{"compound": "HfTaTe4", "space_group": "P2/m", "method": "r2SCAN+rVV10", "energy of formation [eV per atom]": -0.66}
{"compound": "In2Te5", "space_group": "I4/m", "method": "vdW-DF-C09", "energy of formation [eV per atom]": -0.19, "experiment": "In2Te5 (phase not stated): formation enthalpy -191.7 kJ/mol"}